Within r²SCAN, tetragonal scheelite BiVO4 (I41/a) is found to have an onset energy of strong light absorption (abs. coeff. 10/μm) of 2.522 eV, a reflectivity at 589 nm of 24.28 %, a RI at 589 nm of 2.943, a RI at 193 nm of 2.591 and an extinction coefficient at 193 nm of 1.794. In the lab, BiVO4 (phase not stated) shows a refractive index of 2.45 (at 670 nm, mean index).
Within rVV10, 1T-HfS2 (P-3m1) is found to have an average electron effective mass of 0.62 m_e.
ScZrN₂ (#123) was studied in optB88-vdW (remark: doubtful: it includes the strain energy of another functional's geometry), where its formation energy equals -2.36 eV/atom.
In₄HgSeTe₂ (#10) was studied in r²SCAN, where its unit cell dimension a equals 7.249 Å, its lattice constant b equals 4.360 Å, its c-axis length equals 7.630 Å, its volumetric mass density equals 7.254 g/cc, its mean nearest-neighbor separation equals 2.987 Å and its β angle of the conventional unit cell equals 109.3 °.
Within r²SCAN, Sc₂VPO₈ (#119) (superlattice, 1/1 stacking) is found to have a reciprocal of the direction-averaged inverse hole effective mass of 5.194 m_e.
Hf2Ta2InGa (P2/m) (1 + 1 superlattice) was studied in PET-OMat-S (machine-learned potential), where its G_VRH equals 61.55 GPa, its E_Hill equals 159.7 GPa, its isotropic Poisson ratio (VRH) equals 0.297, its vL (polycrystal) equals 4.086 km/s, its vt (polycrystal) equals 2.196 km/s and its elastic-constant Debye temperature TD equals 270.8 K.
Within SevenNet-0 (machine-learned potential), MnFeIr₄Co₂ (#47) (superlattice, 1/1 stacking) is found to have a G_VRH of 74.31 GPa, an E_Hill of 201.7 GPa, an isotropic Poisson ratio (VRH) of 0.357, a vL (polycrystal) of 4.533 km/s, a vt (polycrystal) of 2.139 km/s and an elastic-constant Debye temperature TD of 306.8 K.
Within r²SCAN, Mo₄Ir₂PtAg (#25) is found to have a formation energy of -0.11 eV/atom.
Within rev-vdW-DF2, a two-dimensional (2D) nanosheet of ZrSeHI (bilayer, 180° twist, Se on top of I) (remark: doubtful) is found to have an EA of 2.91 eV.
Within rMS-RPBEl, NbNiPt (#59) (superlattice, 2/2 stacking) is found to have a density of states within about 0.4 eV of the Fermi energy of 0.681 states/eV per atom.
Within optB86b-vdW, CaNiPdGeSi (#28) (superlattice, 2/2 stacking) (remark: doubtful: it includes the strain energy of another functional's geometry) is found to have a formation energy of -0.67 eV/atom.
Ir2GaGe (Pmc21) (1 + 1 superlattice) was studied in LAK, where its density of states within about 0.4 eV of the Fermi energy equals 0.269 states/eV per atom.
Hg₂Ge₂SeS (#11) (superlattice, 2/2 stacking) was studied in PET-OMAD-S+D3(BJ) (machine-learned potential), where its atomic volume equals 21.2 Å³ per atom.
Ta₂Ti₂WRu₃ (#99) (superlattice, 2/2 stacking) was studied in OFR2, where its atomic volume equals 15.3 Å³ per atom.
Within r²SCAN, Ti₂Zn₃Rh₃ (#166) (superlattice, 1/1 stacking) is found to have a formation energy of -0.45 eV/atom.
Pt2SnGeO2 (Pc) (1 + 1 superlattice) was studied in MACE-MPA-0 (machine-learned potential), where its bulk modulus equals 119 GPa.